Simulation summary

Task: estimate the ωB97M-V/SMD//B3LYP-D4 result for the breaking of the Al-O bond in a cluster model of Al2O3, AlF2(H2O)-OAl(OH)2(H2O), on reaction with OH⁻ in the aqueous phase (with 3 extra water molecules treated explicitly, 1 mol L⁻¹ etchant, via hydrolysis) (remark: this method missed its lab check; the metal has fewer neighbors than in many solids, so may react far more easily than its film; the metal may hold too few waters; ωB97M-V's barriers on metals are below measured ones; forms with a further bridge, which can be much lower, were left out).
Answer: gas-phase electronic contribution to the activation free energy at 25 °C -3.0 kJ/mol, solvation contribution to the Gibbs free energy of activation (implicit solvent, 25 °C) 37.7 kJ/mol, ZPE contribution to ΔG‡ at 25 °C -7.7 kJ/mol, thermal correction to ΔH‡ at 25 °C (ZPE not included) 0.7 kJ/mol and entropic barrier −TΔS‡ at 25 °C -4.3 kJ/mol